With ωB97M-V//r2SCAN+rVV10, we obtain for the reaction Hf(CH3)2* + F* + CH4(g) → Hf(CH3)3* + HF(g) at a top Hf atom (originally bonded to 5 F and 1 O) on amorphous HfO2 with 6.7 F/nm² (1.19 nm² supercell) (remark: not checked against measurements; a state may be metastable; one patch of a glass that a learned potential made; the surface is metastable, as it has a lower form) a reaction energy ΔE for taking up the ligand of 2.70 eV.

Calculations on the reaction Al(C2H5)2* + F* + Zn(C2H5)2(g) → Al(C2H5)3* + ZnF(C2H5)(g) at a top Al atom (originally bonded to 2 O and 2 F) on amorphous Al2O3 with 7.2 F/nm² (1.11 nm² supercell) with rev-vdW-DF2//r2SCAN+rVV10 (remark: not checked against measurements; a state may be metastable; one patch of a glass that a learned potential made; the surface is metastable, as it has a lower form) yield a reaction energy ΔE for taking up the ligand of 2.07 eV.

With r2SCAN+rVV10, we obtain for the reaction Al(NH3)* + NH3(g) → Al(NH3)2* at the added Al atom (originally bonded to 5 F) on α-AlF3(01-12) with one extra AlF3 formula unit (1.92 nm² supercell) (remark: not checked against measurements; a state may be metastable) a reaction energy ΔE for taking up the ligand of -1.86 eV.